Simulation summary

Q: What does DFT (r2SCAN) give for ordered Mg0.5Zn0.5O in #156?
A: The net magnetic moment is 0.0 μB/atom.

Q: What does DFT (r2SCAN) give for Zr5Ge2Bi2 in #64?
A: The net magnetic moment is 0.0 μB/atom.

Task: estimate the DFT (r2SCAN) result for Ag3Si3AsH3I3 in #2.
Answer: net magnetic moment 0.0 μB/atom

Task: estimate the hybrid DFT (HSE06) result for Ac2Zr2O7 in Fd-3m.
Answer: net magnetic moment 0.0 μB/atom

Task: estimate the DFT (r2SCAN) result for Cs3PS4 in #62.
Answer: net magnetic moment 0.0 μB/atom

Task: estimate the r2SCAN+U result for Mg13Mn14O42 in R-3.
Answer: net magnetic moment 0.6 μB/atom

Q: What does r2SCAN+rVV10 give for Ga2AlN3 in #44?
A: The net magnetic moment is 0.0 μB/atom.

Task: estimate the r2SCAN+rVV10 result for Cs2Cd3S4 in P42/mcm.
Answer: net magnetic moment 0.0 μB/atom

Q: What does DFT (r2SCAN) give for Sc8ThN9 in P-3m1?
A: The net magnetic moment is 0.0 μB/atom.

Task: estimate the DFT (LDA) result for MoSiAs in #62.
Answer: net magnetic moment 0.0 μB/atom

Q: What does r2SCAN+rVV10 give for BaHfN2 in #194?
A: The net magnetic moment is 0.0 μB/atom.

Q: What does r2SCAN+rVV10 give for GaO(NH2) in #25?
A: The net magnetic moment is 0.0 μB/atom.

Task: estimate the DFT (r2SCAN) result for Sc7In2B10Sb in #156.
Answer: net magnetic moment 0.0 μB/atom

Q: What does DFT (r2SCAN) give for Mg2PdO4 in #91?
A: The net magnetic moment is 0.0 μB/atom.

Task: estimate the DFT (r2SCAN) result for SrTb3Sc2Mg2Ge4H3 in #129 (remark: 4f moments left out).
Answer: net magnetic moment 0.0 μB/atom

Task: estimate the DFT (r2SCAN) result for ordered Ba0.5Sr0.5O2 in #123.
Answer: net magnetic moment 0.0 μB/atom

Q: What does DFT (r2SCAN) give for Tl4In2Cr3HfTi2Se16 in #2 (remark: the magnetic order is undecided)?
A: The net magnetic moment is 0.1 μB/atom.

Task: estimate the DFT (r2SCAN) result for Y2CdGa3Ge in #63.
Answer: net magnetic moment 0.0 μB/atom

Task: estimate the r2SCAN+U result for Cu2Ti3O8 in #12.
Answer: net magnetic moment 0.0 μB/atom

Task: estimate the DFT (r2SCAN) result for Hf3Zr3Mo4N6S8Br4F2 in #146.
Answer: net magnetic moment 0.0 μB/atom

Task: estimate the hybrid DFT (HSE06) result for ZrSn2O6 in #58.
Answer: net magnetic moment 0.0 μB/atom

Q: What does DFT (r2SCAN) give for MgTaZn6 in #225?
A: The net magnetic moment is 0.0 μB/atom.

Q: What does DFT (r2SCAN) give for Cu3AuGaAl3O8 in #166?
A: The net magnetic moment is 0.0 μB/atom.

Q: What does DFT (r2SCAN) give for ordered Mn2In0.5Al2.5 in #129?
A: The net magnetic moment is 0.0 μB/atom.

Task: estimate the DFT (r2SCAN) result for BaPd2Si2 in #129.
Answer: net magnetic moment 0.0 μB/atom

Task: estimate the r2SCAN+rVV10 result for Hg6Cd11SnSe6S12 in #1.
Answer: net magnetic moment 0.0 μB/atom

Task: estimate the DFT (r2SCAN) result for Sc2Al2Si3 in #166.
Answer: net magnetic moment 0.0 μB/atom

Q: What does DFT (r2SCAN) give for Ag3Cl2F2 in #2 (remark: the magnetic order is undecided)?
A: The net magnetic moment is 0.1 μB/atom.

Task: estimate the DFT (r2SCAN) result for Li4Ca4Si2S5 in #164.
Answer: net magnetic moment 0.0 μB/atom

Task: estimate the HSE06+D3 result for YTi6S13Cl in #146.
Answer: net magnetic moment 0.0 μB/atom

Q: What does DFT (r2SCAN) give for CaPd4Al in #191?
A: The net magnetic moment is 0.0 μB/atom.

Q: What does r2SCAN+D4 give for SbPSeS2 in #14?
A: The net magnetic moment is 0.0 μB/atom.